Relaxed structures from a DFT study of interstitial C at the threading edge (a-type) dislocation in SiC (P63mc)

They can include metastable forms and reference structures, such as a clean host or a free molecule. Learned potentials proposed many of the starting structures, and made any amorphous part.

The defect in the dipole's cell (C241Si240, charge +2), relaxed in r2SCAN:
481
Lattice="13.9724 -16.1839 0.0157 16.7774 16.1839 -0.0009 0 0 10.0766" pbc="T T T"
Si 19.747 -5.714 0.013
Si 14.879 -3.146 0.008
Si 18.012 -3.046 0.01
Si 15.984 -0.385 0.01
Si 19.11 -0.263 0.025
Si 23.383 -0.299 0.012
Si 4.059 2.124 0.008
Si 7.639 2.116 0.02
Si 10.835 2.254 0.003
Si 9.004 4.934 0.003
Si 4.82 -0.77 0.052
Si 7.11 -0.804 0.073
C 5.964 -3.486 1.848
C 18.728 -0.115 1.827
C 14.862 -13.964 1.899
C 10.435 -11.259 1.886
C 13.503 -11.276 1.897
C 16.635 -11.3 1.908
C 8.994 -8.616 1.882
C 12.037 -8.613 1.892
C 15.116 -8.585 1.901
C 18.235 -8.541 1.909
C 21.331 -8.507 1.912
C 7.481 -6.032 1.874
C 10.497 -5.979 1.887
C 13.521 -5.907 1.897
C 16.607 -5.838 1.901
C 19.759 -5.681 1.915
C 22.889 -5.7 1.908
C 8.901 -3.385 1.883
C 3.039 -3.273 1.887
C 11.832 -3.23 1.897
C 14.863 -3.165 1.902
C 24.638 -3.069 1.899
C 17.988 -3.049 1.91
C 21.379 -2.805 1.91
C 4.73 -0.663 1.919
C 7.291 -0.749 1.912
C 1.889 -0.488 1.868
C 9.963 -0.528 1.875
C 12.911 -0.449 1.887
C 15.913 -0.386 1.897
C 26.582 -0.415 1.894
C 29.634 -0.445 1.893
C 23.544 -0.315 1.902
C 4.115 2.11 1.899
C 7.494 2.07 1.906
C 10.759 2.222 1.896
C 28.535 2.247 1.889
C 13.859 2.301 1.888
C 25.521 2.304 1.873
C 16.822 2.409 1.871
C 22.593 2.442 1.871
C 19.749 2.513 1.869
C 5.82 4.837 1.895
C 8.971 4.905 1.903
C 12.094 4.986 1.894
C 15.151 5.039 1.885
C 24.189 4.998 1.876
C 18.165 5.079 1.878
C 21.184 5.103 1.874
C 22.722 7.623 1.875
C 10.463 7.699 1.894
C 13.563 7.702 1.888
C 16.618 7.703 1.883
C 19.656 7.671 1.878
C 21.205 10.198 1.873
C 18.187 10.318 1.882
C 12.063 10.394 1.886
C 15.148 10.37 1.885
C 16.837 13.025 1.885
C 13.785 13.06 1.886
Si 13.234 -14.859 2.525
Si 11.931 -12.164 2.523
Si 15.028 -12.178 2.524
Si 10.502 -9.502 2.523
Si 13.568 -9.495 2.526
Si 16.674 -9.478 2.528
Si 19.79 -9.482 2.528
Si 8.997 -6.882 2.523
Si 5.946 -6.846 2.521
Si 12.026 -6.848 2.526
Si 15.088 -6.785 2.528
Si 18.211 -6.687 2.53
Si 21.323 -6.638 2.532
Si 4.453 -4.274 2.518
Si 7.453 -4.326 2.519
Si 10.415 -4.236 2.525
Si 13.396 -4.127 2.528
Si 16.486 -4.039 2.532
Si 26.155 -4.007 2.53
Si 22.967 -3.857 2.532
Si 19.704 -3.793 2.542
Si 5.992 -1.813 2.534
Si 8.706 -1.67 2.541
Si 3.224 -1.524 2.54
Si 11.532 -1.459 2.53
Si 14.508 -1.385 2.529
Si 28.045 -1.352 2.527
Si 17.566 -1.292 2.542
Si 24.977 -1.307 2.521
Si 21.824 -0.94 2.493
Si 5.71 1.018 2.477
Si 9.263 1.204 2.51
Si 2.389 1.268 2.507
Si 12.414 1.331 2.519
Si 15.442 1.397 2.522
Si 26.956 1.355 2.521
Si 21.139 1.487 2.474
Si 23.981 1.451 2.507
Si 18.343 1.566 2.512
Si 4.214 3.934 2.504
Si 7.416 3.918 2.503
Si 10.584 4.034 2.514
Si 13.671 4.097 2.518
Si 25.661 4.067 2.516
Si 16.686 4.164 2.517
Si 19.693 4.241 2.514
Si 22.651 4.182 2.514
Si 8.924 6.749 2.518
Si 24.229 6.736 2.518
Si 12.029 6.794 2.518
Si 15.098 6.81 2.519
Si 18.135 6.82 2.519
Si 21.182 6.819 2.52
Si 19.669 9.395 2.52
Si 10.475 9.526 2.517
Si 13.591 9.485 2.517
Si 16.648 9.459 2.519
Si 15.273 12.139 2.517
Si 18.279 12.065 2.521
Si 17.098 14.794 2.516
C 5.961 -1.873 4.332
C 13.277 -14.867 4.424
C 11.949 -12.173 4.418
C 15.045 -12.184 4.424
C 10.507 -9.511 4.413
C 13.575 -9.501 4.421
C 16.68 -9.483 4.43
C 19.793 -9.499 4.437
C 5.944 -6.851 4.401
C 8.996 -6.893 4.406
C 12.023 -6.857 4.416
C 15.085 -6.789 4.427
C 18.213 -6.693 4.437
C 21.324 -6.649 4.439
C 4.449 -4.293 4.387
C 7.452 -4.342 4.392
C 10.406 -4.25 4.406
C 13.374 -4.137 4.421
C 16.473 -4.036 4.434
C 26.17 -4.009 4.431
C 22.959 -3.857 4.444
C 19.713 -3.786 4.446
C 8.737 -1.704 4.401
C 3.252 -1.533 4.404
C 11.501 -1.47 4.415
C 14.478 -1.398 4.419
C 28.084 -1.361 4.421
C 17.572 -1.283 4.426
C 25 -1.312 4.412
C 5.668 1.057 4.419
C 9.245 1.183 4.424
C 2.424 1.26 4.417
C 12.368 1.311 4.423
C 26.992 1.344 4.416
C 15.398 1.373 4.421
C 24.006 1.428 4.399
C 18.309 1.55 4.412
C 21.096 1.464 4.431
C 4.22 3.933 4.413
C 7.409 3.884 4.417
C 10.57 4.018 4.418
C 13.653 4.078 4.417
C 16.672 4.144 4.413
C 25.669 4.052 4.41
C 19.678 4.242 4.391
C 22.644 4.151 4.394
C 8.919 6.731 4.42
C 24.226 6.724 4.404
C 12.023 6.782 4.418
C 15.094 6.798 4.413
C 18.128 6.813 4.403
C 21.18 6.811 4.398
C 19.667 9.385 4.398
C 10.474 9.519 4.422
C 13.597 9.479 4.414
C 16.653 9.453 4.406
C 15.296 12.132 4.409
C 18.297 12.057 4.399
C 17.139 14.784 4.409
C 21.771 -1.003 4.477
C 20.786 0.043 4.671
Si 14.889 -13.967 5.048
Si 10.447 -11.267 5.043
Si 13.516 -11.282 5.044
Si 16.64 -11.305 5.042
Si 8.994 -8.626 5.042
Si 12.04 -8.622 5.044
Si 15.117 -8.592 5.046
Si 18.235 -8.557 5.049
Si 21.331 -8.526 5.05
Si 7.477 -6.049 5.044
Si 10.49 -5.996 5.045
Si 13.511 -5.92 5.046
Si 3.054 -3.293 5.037
Si 11.808 -3.25 5.047
Si 14.831 -3.176 5.048
Si 4.796 -0.691 5.005
Si 12.879 -0.467 5.049
Si 15.878 -0.394 5.049
Si 26.633 -0.421 5.045
Si 23.596 -0.299 5.026
Si 7.497 2.036 5.043
Si 4.112 2.123 5.028
Si 10.74 2.219 5.043
Si 28.568 2.24 5.046
Si 13.827 2.287 5.047
Si 25.549 2.294 5.046
Si 22.614 2.417 5.031
Si 19.695 2.541 5.043
Si 5.82 4.824 5.034
Si 8.965 4.884 5.03
Si 12.084 4.974 5.037
Si 15.139 5.026 5.041
Si 24.192 4.987 5.038
Si 18.148 5.08 5.04
Si 21.179 5.093 5.035
Si 22.718 7.615 5.04
Si 10.463 7.684 5.035
Si 13.564 7.694 5.038
Si 16.616 7.699 5.038
Si 19.653 7.663 5.038
Si 21.2 10.182 5.041
Si 18.193 10.309 5.036
Si 12.074 10.388 5.037
Si 15.16 10.363 5.037
Si 16.864 13.015 5.036
Si 13.816 13.054 5.033
Si 16.599 -5.844 5.051
Si 19.755 -5.712 5.05
Si 22.897 -5.72 5.051
Si 5.955 -3.536 5.053
Si 8.889 -3.434 5.054
Si 24.664 -3.069 5.053
Si 17.966 -3.047 5.058
Si 21.385 -2.89 5.061
Si 7.261 -0.998 5.103
Si 9.944 -0.553 5.063
Si 1.93 -0.501 5.055
Si 29.679 -0.454 5.052
Si 18.846 -0.11 5.067
Si 16.795 2.388 5.057
C 14.877 -13.965 6.941
C 10.441 -11.254 6.928
C 13.508 -11.271 6.933
C 16.632 -11.299 6.938
C 9 -8.594 6.921
C 12.038 -8.602 6.93
C 15.114 -8.583 6.938
C 18.234 -8.559 6.947
C 21.331 -8.525 6.949
C 7.482 -6.01 6.916
C 10.489 -5.956 6.925
C 13.514 -5.899 6.935
C 16.606 -5.841 6.946
C 19.748 -5.716 6.95
C 5.954 -3.505 6.909
C 8.866 -3.356 6.914
C 3.046 -3.286 6.903
C 11.803 -3.222 6.928
C 14.844 -3.164 6.937
C 24.613 -3.057 6.946
C 5.134 -0.784 6.874
C 6.767 -0.806 6.893
C 2.05 -0.509 6.936
C 9.789 -0.545 6.937
C 12.845 -0.464 6.934
C 29.697 -0.453 6.938
C 15.875 -0.41 6.932
C 26.619 -0.421 6.932
C 18.873 -0.301 6.935
C 23.565 -0.336 6.901
C 4.114 2.122 6.928
C 7.579 2.102 6.937
C 10.782 2.238 6.937
C 28.552 2.245 6.933
C 13.86 2.297 6.936
C 25.526 2.296 6.928
C 16.853 2.36 6.939
C 22.618 2.514 6.888
C 19.742 2.56 6.902
C 5.83 4.814 6.935
C 8.989 4.917 6.926
C 12.102 4.994 6.929
C 15.16 5.031 6.928
C 24.201 5.033 6.915
C 18.161 5.101 6.918
C 21.182 5.153 6.901
C 10.466 7.701 6.931
C 13.567 7.708 6.928
C 16.618 7.716 6.921
C 19.65 7.696 6.912
C 22.723 7.654 6.914
C 21.199 10.212 6.912
C 18.188 10.328 6.915
C 12.06 10.404 6.93
C 15.154 10.381 6.923
C 16.858 13.028 6.918
C 13.794 13.065 6.922
C 22.878 -5.705 6.951
C 17.982 -3.064 6.951
C 21.304 -2.835 6.957
Si 4.58 -2.496 7.543
Si 16.527 -13.1 7.57
Si 13.366 -13.047 7.567
Si 11.992 -10.372 7.564
Si 15.083 -10.385 7.566
Si 18.229 -10.415 7.569
Si 8.962 -10.329 7.561
Si 7.487 -7.726 7.562
Si 10.517 -7.714 7.563
Si 13.563 -7.691 7.565
Si 16.657 -7.662 7.568
Si 19.774 -7.59 7.57
Si 22.875 -7.565 7.571
Si 5.957 -5.192 7.564
Si 8.959 -5.106 7.567
Si 11.96 -5.01 7.564
Si 15.012 -4.963 7.566
Si 18.122 -4.877 7.568
Si 24.497 -4.856 7.568
Si 21.306 -4.747 7.572
Si 7.341 -2.55 7.564
Si 10.238 -2.33 7.562
Si 13.241 -2.255 7.563
Si 16.307 -2.193 7.567
Si 26.274 -2.193 7.566
Si 19.475 -2.051 7.569
Si 23.087 -2.079 7.565
Si 3.762 0.348 7.563
Si 0.575 0.448 7.557
Si 8.081 0.35 7.579
Si 11.216 0.46 7.566
Si 14.268 0.517 7.566
Si 25.182 0.536 7.563
Si 28.23 0.479 7.567
Si 17.263 0.59 7.575
Si 22.331 0.824 7.55
Si 20.087 0.875 7.561
Si 5.839 2.944 7.57
Si 9.118 3.109 7.56
Si 12.267 3.203 7.562
Si 27.084 3.169 7.564
Si 15.308 3.258 7.568
Si 24.128 3.305 7.555
Si 18.246 3.373 7.566
Si 21.191 3.464 7.553
Si 7.386 5.795 7.556
Si 10.516 5.878 7.556
Si 13.611 5.922 7.559
Si 22.714 5.942 7.56
Si 16.642 5.966 7.56
Si 19.659 5.981 7.559
Si 21.19 8.498 7.558
Si 12.024 8.605 7.556
Si 15.102 8.609 7.557
Si 18.146 8.584 7.557
Si 19.732 11.151 7.556
Si 13.644 11.285 7.554
Si 16.711 11.258 7.554
Si 18.431 13.899 7.553
Si 15.394 13.958 7.552
C 8.95 -10.324 9.444
C 7.49 -7.71 9.441
C 5.962 -5.159 9.435
C 8.975 -5.085 9.449
C 4.528 -2.478 9.428
C 7.399 -2.509 9.43
C 3.58 0.377 9.432
C 8.278 0.389 9.434
C 0.481 0.461 9.442
C 11.323 0.483 9.449
C 22.041 0.829 9.437
C 20.402 0.87 9.441
C 27.046 3.179 9.448
C 15.35 3.274 9.449
C 24.095 3.305 9.429
C 18.294 3.374 9.435
C 21.2 3.505 9.42
C 16.658 5.969 9.445
C 19.665 5.996 9.437
C 22.719 5.957 9.435
C 21.196 8.511 9.439
C 15.102 8.617 9.449
C 18.144 8.592 9.444
C 19.72 11.161 9.445
C 13.627 11.294 9.45
C 16.696 11.269 9.448
C 18.385 13.914 9.445
C 15.348 13.968 9.447
C 16.501 -13.092 9.473
C 13.33 -13.039 9.461
C 11.978 -10.364 9.456
C 15.073 -10.377 9.467
C 18.229 -10.414 9.475
C 10.518 -7.704 9.451
C 13.564 -7.679 9.462
C 16.661 -7.654 9.469
C 19.773 -7.574 9.478
C 22.875 -7.555 9.476
C 11.974 -4.989 9.459
C 15.03 -4.947 9.465
C 18.136 -4.862 9.472
C 24.484 -4.848 9.467
C 21.309 -4.737 9.483
C 10.286 -2.302 9.452
C 13.292 -2.235 9.461
C 16.363 -2.177 9.47
C 26.226 -2.185 9.465
C 19.55 -2.052 9.488
C 23.04 -2.077 9.468
C 14.363 0.534 9.457
C 25.053 0.545 9.456
C 28.147 0.487 9.458
C 17.406 0.613 9.452
C 5.844 2.901 9.468
C 9.148 3.124 9.468
C 12.306 3.218 9.46
C 7.387 5.8 9.463
C 10.526 5.89 9.461
C 13.625 5.933 9.453
C 12.022 8.613 9.454
Si 14.828 -13.957 10.085
Si 13.489 -11.263 10.083
Si 16.616 -11.29 10.088
Si 10.424 -11.244 10.079
Si 8.995 -8.586 10.08
Si 12.034 -8.594 10.082
Si 15.11 -8.575 10.084
Si 18.232 -8.552 10.087
Si 21.331 -8.514 10.09
Si 7.483 -5.99 10.079
Si 10.499 -5.949 10.081
Si 13.524 -5.887 10.083
Si 16.613 -5.831 10.083
Si 22.883 -5.708 10.085
Si 5.955 -3.443 10.058
Si 3.014 -3.278 10.079
Si 8.9 -3.34 10.079
Si 11.84 -3.202 10.082
Si 24.593 -3.049 10.08
Si 21.315 -2.869 10.075
Si 1.924 -0.495 10.058
Si 9.924 -0.517 10.064
Si 12.933 -0.443 10.076
Si 26.531 -0.409 10.083
Si 29.619 -0.443 10.083
Si 13.916 2.314 10.078
Si 25.48 2.311 10.071
Si 28.506 2.254 10.08
Si 16.911 2.381 10.072
Si 19.813 2.549 10.071
Si 22.57 2.513 10.069
Si 5.83 4.82 10.072
Si 12.122 5.008 10.078
Si 15.179 5.047 10.076
Si 24.187 5.037 10.075
Si 18.184 5.107 10.078
Si 21.187 5.174 10.081
Si 10.474 7.709 10.074
Si 13.572 7.717 10.075
Si 16.622 7.721 10.077
Si 19.654 7.709 10.078
Si 22.727 7.665 10.077
Si 21.203 10.231 10.077
Si 18.178 10.333 10.077
Si 12.054 10.411 10.07
Si 15.144 10.388 10.074
Si 16.823 13.04 10.074
Si 13.763 13.074 10.072

The defect in the dipole's cell (C241Si240, charge -2), relaxed in r2SCAN:
481
Lattice="13.9724 -16.1839 0.0157 16.7774 16.1839 -0.0009 0 0 10.0766" pbc="T T T"
Si 7.478 -5.961 0.006
Si 2.998 -3.278 0.007
Si 8.886 -3.315 0.015
Si 11.833 -3.193 0.008
Si 24.548 -3.024 0.018
Si 9.943 -0.517 0.011
Si 26.51 -0.385 0.031
Si 29.595 -0.436 0.016
Si 25.5 2.342 0.013
Si 28.503 2.269 0.012
Si 9.035 4.904 0.004
Si 24.205 5.068 0.008
Si 16.802 13.042 0.002
Si 13.733 13.084 0.001
Si 4.798 -0.787 0.057
Si 7.108 -0.803 0.119
Si 23.364 -0.264 0.106
Si 7.698 2.077 0.051
C 14.817 -13.962 1.896
C 13.499 -11.266 1.897
C 16.624 -11.315 1.904
C 10.452 -11.218 1.891
C 9 -8.578 1.886
C 12.04 -8.591 1.893
C 15.111 -8.597 1.898
C 18.232 -8.586 1.902
C 21.334 -8.534 1.906
C 7.474 -5.997 1.879
C 10.496 -5.952 1.889
C 13.518 -5.907 1.894
C 16.593 -5.877 1.893
C 19.723 -5.741 1.901
C 22.847 -5.67 1.911
C 5.939 -3.463 1.859
C 8.901 -3.354 1.889
C 2.997 -3.286 1.885
C 11.839 -3.222 1.894
C 14.856 -3.181 1.893
C 17.937 -3.11 1.889
C 24.573 -3.026 1.913
C 21.167 -2.8 1.903
C 7.295 -0.782 1.92
C 4.635 -0.725 1.893
C 1.815 -0.501 1.878
C 10.039 -0.536 1.884
C 12.97 -0.462 1.884
C 15.955 -0.421 1.884
C 26.57 -0.396 1.915
C 29.591 -0.444 1.901
C 18.932 -0.327 1.873
C 23.606 -0.17 1.921
C 4.019 2.106 1.87
C 7.632 2.076 1.915
C 10.853 2.23 1.881
C 13.934 2.289 1.877
C 16.917 2.338 1.861
C 28.529 2.267 1.894
C 25.562 2.37 1.884
C 19.818 2.473 1.864
C 22.649 2.499 1.875
C 5.836 4.785 1.894
C 9.011 4.905 1.903
C 12.137 4.989 1.887
C 15.2 5.013 1.879
C 24.214 5.043 1.883
C 18.203 5.057 1.873
C 21.2 5.114 1.876
C 22.723 7.648 1.88
C 10.467 7.71 1.893
C 13.576 7.701 1.885
C 16.628 7.691 1.881
C 19.657 7.676 1.878
C 21.191 10.213 1.877
C 18.168 10.312 1.882
C 12.039 10.41 1.888
C 15.133 10.368 1.885
C 16.799 13.021 1.889
C 13.744 13.064 1.892
Si 13.206 -14.857 2.53
Si 15.014 -12.185 2.526
Si 11.932 -12.147 2.527
Si 10.507 -9.466 2.527
Si 13.561 -9.491 2.526
Si 16.665 -9.506 2.524
Si 19.797 -9.537 2.524
Si 5.942 -6.812 2.523
Si 8.991 -6.84 2.526
Si 12.016 -6.827 2.526
Si 15.072 -6.803 2.523
Si 18.19 -6.743 2.522
Si 21.303 -6.663 2.524
Si 7.442 -4.271 2.522
Si 4.441 -4.243 2.522
Si 10.402 -4.197 2.529
Si 13.381 -4.123 2.523
Si 16.45 -4.079 2.518
Si 26.097 -3.977 2.534
Si 19.618 -3.88 2.52
Si 22.867 -3.768 2.537
Si 5.974 -1.748 2.535
Si 8.72 -1.597 2.549
Si 3.164 -1.53 2.537
Si 11.559 -1.431 2.521
Si 14.529 -1.391 2.515
Si 17.553 -1.338 2.503
Si 28.01 -1.341 2.533
Si 24.899 -1.236 2.538
Si 20.687 -0.877 2.472
Si 5.417 0.929 2.536
Si 9.372 1.204 2.512
Si 2.315 1.252 2.519
Si 12.488 1.319 2.512
Si 15.511 1.361 2.508
Si 26.957 1.378 2.529
Si 18.457 1.45 2.488
Si 21.258 1.474 2.47
Si 24.037 1.501 2.518
Si 4.202 3.901 2.506
Si 7.469 3.854 2.518
Si 10.629 4.026 2.508
Si 13.714 4.081 2.51
Si 16.743 4.114 2.506
Si 25.687 4.113 2.524
Si 19.731 4.203 2.508
Si 22.684 4.221 2.517
Si 8.938 6.728 2.513
Si 12.041 6.794 2.513
Si 15.116 6.793 2.513
Si 18.151 6.804 2.515
Si 21.187 6.832 2.521
Si 24.239 6.778 2.522
Si 19.663 9.406 2.521
Si 10.448 9.548 2.513
Si 13.575 9.491 2.515
Si 16.638 9.452 2.518
Si 15.239 12.143 2.519
Si 18.251 12.064 2.522
Si 17.053 14.799 2.519
C 13.224 -14.866 4.428
C 11.946 -12.155 4.424
C 15.022 -12.183 4.425
C 10.511 -9.472 4.417
C 13.564 -9.494 4.422
C 16.666 -9.504 4.426
C 19.799 -9.55 4.432
C 8.99 -6.851 4.408
C 5.938 -6.823 4.403
C 12.012 -6.837 4.416
C 15.067 -6.809 4.422
C 18.19 -6.752 4.43
C 21.302 -6.673 4.432
C 4.446 -4.254 4.392
C 7.443 -4.299 4.394
C 10.393 -4.218 4.41
C 13.366 -4.142 4.416
C 16.436 -4.088 4.422
C 26.106 -3.981 4.438
C 19.619 -3.897 4.434
C 22.853 -3.778 4.443
C 5.992 -1.772 4.351
C 3.177 -1.566 4.405
C 8.729 -1.646 4.417
C 11.548 -1.468 4.413
C 14.503 -1.415 4.41
C 17.537 -1.351 4.399
C 28.034 -1.356 4.429
C 24.926 -1.254 4.437
C 5.205 0.948 4.356
C 9.516 1.212 4.403
C 2.285 1.262 4.422
C 12.497 1.304 4.412
C 15.491 1.343 4.405
C 18.439 1.424 4.388
C 26.997 1.368 4.427
C 21.339 1.451 4.43
C 24.103 1.555 4.42
C 7.453 3.792 4.419
C 4.192 3.91 4.411
C 10.632 4.023 4.411
C 13.702 4.068 4.409
C 16.734 4.094 4.403
C 25.703 4.116 4.42
C 19.739 4.166 4.392
C 22.695 4.236 4.396
C 8.928 6.707 4.416
C 12.036 6.79 4.413
C 15.11 6.781 4.409
C 18.15 6.786 4.402
C 21.182 6.824 4.4
C 24.241 6.777 4.408
C 16.639 9.439 4.407
C 19.662 9.398 4.4
C 10.442 9.538 4.419
C 13.576 9.486 4.414
C 18.258 12.046 4.402
C 15.254 12.13 4.412
C 17.079 14.778 4.412
C 20.736 -1.009 4.455
C 21.701 0.045 4.705
Si 13.512 -11.272 5.046
Si 16.634 -11.325 5.038
Si 9.001 -8.576 5.045
Si 12.04 -8.594 5.046
Si 15.111 -8.604 5.042
Si 18.234 -8.609 5.041
Si 21.331 -8.565 5.042
Si 7.469 -5.996 5.043
Si 10.481 -5.952 5.044
Si 13.503 -5.915 5.042
Si 16.582 -5.885 5.042
Si 19.715 -5.767 5.041
Si 22.849 -5.699 5.044
Si 5.962 -3.434 5.041
Si 3.021 -3.292 5.035
Si 8.868 -3.35 5.045
Si 11.804 -3.235 5.041
Si 14.82 -3.192 5.038
Si 17.914 -3.112 5.04
Si 21.166 -2.89 5.046
Si 4.72 -0.714 4.998
Si 7.269 -0.667 5.039
Si 12.917 -0.476 5.042
Si 15.911 -0.437 5.033
Si 18.914 -0.308 5.011
Si 7.746 1.759 5.04
Si 3.985 2.085 5.018
Si 10.887 2.223 5.028
Si 13.923 2.27 5.034
Si 16.905 2.318 5.035
Si 19.821 2.419 5.023
Si 22.715 2.532 5.047
Si 5.846 4.729 5.023
Si 8.982 4.825 5.022
Si 12.12 4.975 5.029
Si 15.187 4.999 5.031
Si 18.203 5.036 5.031
Si 21.201 5.103 5.035
Si 24.229 5.05 5.045
Si 22.72 7.648 5.041
Si 10.456 7.679 5.029
Si 13.57 7.692 5.033
Si 16.629 7.681 5.034
Si 19.66 7.675 5.037
Si 21.199 10.224 5.039
Si 18.177 10.309 5.036
Si 12.042 10.405 5.035
Si 15.143 10.362 5.036
Si 16.83 13.015 5.036
Si 13.772 13.063 5.037
Si 14.817 -13.971 5.051
Si 10.465 -11.222 5.05
Si 24.589 -3.014 5.059
Si 9.987 -0.558 5.051
Si 1.881 -0.51 5.052
Si 29.635 -0.451 5.057
Si 26.597 -0.393 5.056
Si 23.608 -0.108 5.071
Si 28.553 2.254 5.054
Si 25.601 2.366 5.066
C 14.845 -13.965 6.945
C 13.505 -11.262 6.936
C 16.625 -11.312 6.934
C 10.454 -11.224 6.935
C 9.006 -8.563 6.925
C 12.038 -8.583 6.932
C 15.111 -8.591 6.935
C 18.236 -8.594 6.941
C 21.337 -8.552 6.943
C 7.476 -5.987 6.917
C 10.483 -5.932 6.926
C 13.51 -5.899 6.932
C 16.598 -5.869 6.938
C 19.735 -5.75 6.943
C 22.859 -5.705 6.945
C 5.937 -3.49 6.902
C 3.017 -3.292 6.906
C 8.85 -3.33 6.916
C 11.803 -3.215 6.926
C 14.843 -3.178 6.929
C 17.967 -3.096 6.935
C 21.252 -2.84 6.948
C 5.081 -0.8 6.89
C 6.738 -0.81 6.917
C 2.007 -0.517 6.936
C 9.815 -0.543 6.941
C 12.883 -0.471 6.93
C 29.668 -0.451 6.944
C 15.917 -0.432 6.92
C 26.614 -0.404 6.943
C 18.936 -0.342 6.889
C 23.608 -0.298 6.949
C 4.07 2.109 6.93
C 7.651 2.071 6.945
C 10.859 2.233 6.928
C 13.928 2.284 6.924
C 16.921 2.327 6.918
C 25.556 2.333 6.948
C 28.549 2.261 6.942
C 19.804 2.526 6.886
C 22.669 2.554 6.907
C 5.845 4.772 6.926
C 9.02 4.894 6.92
C 12.14 4.99 6.923
C 15.2 5.015 6.919
C 18.197 5.081 6.91
C 24.223 5.069 6.923
C 21.201 5.16 6.902
C 10.472 7.696 6.926
C 13.578 7.704 6.924
C 16.628 7.705 6.918
C 19.655 7.698 6.913
C 22.726 7.673 6.916
C 21.19 10.224 6.913
C 18.174 10.325 6.916
C 12.041 10.409 6.93
C 15.14 10.378 6.924
C 16.828 13.026 6.921
C 13.762 13.069 6.927
C 24.575 -3.042 6.954
Si 4.561 -2.492 7.546
Si 17.32 0.555 7.55
Si 5.867 2.885 7.543
Si 18.304 3.346 7.547
Si 7.403 5.751 7.548
Si 10.535 5.861 7.549
Si 16.513 -13.118 7.569
Si 13.358 -13.04 7.573
Si 18.24 -10.459 7.561
Si 12 -10.351 7.568
Si 15.087 -10.393 7.564
Si 8.978 -10.293 7.569
Si 7.489 -7.695 7.564
Si 10.52 -7.683 7.565
Si 13.566 -7.686 7.564
Si 16.66 -7.689 7.561
Si 19.774 -7.627 7.563
Si 22.871 -7.578 7.565
Si 5.949 -5.162 7.56
Si 8.949 -5.066 7.565
Si 11.955 -4.994 7.562
Si 15.01 -4.974 7.559
Si 18.111 -4.908 7.557
Si 21.284 -4.757 7.565
Si 24.473 -4.845 7.569
Si 7.312 -2.501 7.553
Si 10.226 -2.315 7.562
Si 13.241 -2.258 7.558
Si 16.307 -2.217 7.555
Si 26.246 -2.175 7.575
Si 19.465 -2.087 7.555
Si 23.066 -2.044 7.579
Si 3.736 0.328 7.557
Si 8.062 0.318 7.6
Si 0.55 0.445 7.56
Si 11.24 0.45 7.564
Si 14.307 0.5 7.557
Si 28.217 0.492 7.578
Si 25.202 0.568 7.598
Si 20.136 0.839 7.551
Si 22.373 0.86 7.578
Si 9.159 3.074 7.552
Si 12.323 3.191 7.556
Si 15.369 3.235 7.554
Si 27.099 3.2 7.58
Si 24.163 3.343 7.576
Si 21.226 3.467 7.555
Si 13.642 5.913 7.552
Si 16.674 5.951 7.552
Si 19.68 5.983 7.557
Si 22.728 5.963 7.563
Si 21.192 8.517 7.559
Si 12.024 8.603 7.552
Si 15.109 8.605 7.554
Si 18.149 8.585 7.556
Si 19.719 11.158 7.556
Si 13.627 11.288 7.555
Si 16.698 11.259 7.555
Si 18.41 13.899 7.555
Si 15.369 13.962 7.556
C 8.965 -10.293 9.45
C 7.491 -7.688 9.445
C 5.952 -5.147 9.436
C 4.505 -2.493 9.426
C 7.387 -2.505 9.431
C 3.543 0.359 9.431
C 11.357 0.475 9.448
C 14.399 0.52 9.448
C 17.447 0.577 9.439
C 20.417 0.845 9.44
C 15.408 3.255 9.439
C 24.121 3.341 9.443
C 18.337 3.356 9.421
C 21.221 3.512 9.421
C 13.661 5.928 9.447
C 16.688 5.96 9.439
C 19.682 6 9.435
C 22.73 5.976 9.44
C 21.196 8.523 9.441
C 15.11 8.614 9.447
C 18.146 8.591 9.443
C 19.704 11.157 9.445
C 16.682 11.268 9.449
C 18.358 13.909 9.448
C 14.425 -15.725 9.461
C 16.473 -13.101 9.466
C 13.319 -13.027 9.464
C 15.074 -10.382 9.464
C 18.236 -10.449 9.47
C 11.987 -10.343 9.458
C 10.524 -7.682 9.453
C 13.57 -7.676 9.46
C 16.664 -7.68 9.463
C 19.773 -7.61 9.469
C 22.875 -7.562 9.474
C 8.973 -5.068 9.45
C 11.978 -4.983 9.457
C 15.031 -4.96 9.458
C 18.125 -4.895 9.459
C 24.462 -4.837 9.472
C 21.283 -4.75 9.477
C 10.29 -2.301 9.454
C 13.298 -2.242 9.455
C 16.359 -2.2 9.456
C 26.193 -2.169 9.476
C 19.513 -2.082 9.457
C 22.989 -2.055 9.495
C 8.302 0.364 9.455
C 28.132 0.503 9.468
C 25.06 0.585 9.472
C 22.057 0.857 9.455
C 5.854 2.864 9.46
C 9.204 3.106 9.46
C 12.366 3.213 9.451
C 27.06 3.212 9.457
C 7.405 5.767 9.459
C 10.555 5.883 9.456
C 12.028 8.614 9.452
C 13.612 11.297 9.452
C 15.32 13.97 9.452
Si 14.809 -13.96 10.085
Si 13.489 -11.257 10.085
Si 16.613 -11.312 10.085
Si 10.436 -11.215 10.086
Si 9 -8.555 10.084
Si 12.036 -8.576 10.084
Si 15.109 -8.586 10.081
Si 18.234 -8.594 10.08
Si 21.337 -8.549 10.084
Si 10.493 -5.924 10.084
Si 13.519 -5.885 10.081
Si 16.605 -5.859 10.076
Si 19.732 -5.752 10.077
Si 22.862 -5.705 10.087
Si 5.947 -3.424 10.072
Si 14.871 -3.158 10.078
Si 17.989 -3.081 10.07
Si 21.249 -2.872 10.076
Si 1.899 -0.498 10.072
Si 12.956 -0.448 10.077
Si 16.004 -0.407 10.074
Si 19.104 -0.301 10.081
Si 4.03 2.098 10.068
Si 10.889 2.245 10.073
Si 13.967 2.3 10.07
Si 16.966 2.349 10.06
Si 19.852 2.529 10.07
Si 22.601 2.539 10.084
Si 5.845 4.762 10.07
Si 12.157 4.999 10.071
Si 15.217 5.029 10.069
Si 18.215 5.091 10.071
Si 21.204 5.181 10.083
Si 10.48 7.702 10.072
Si 13.584 7.713 10.071
Si 16.634 7.714 10.073
Si 19.661 7.715 10.077
Si 22.731 7.687 10.08
Si 21.198 10.248 10.08
Si 18.169 10.335 10.077
Si 12.037 10.419 10.071
Si 15.134 10.389 10.074
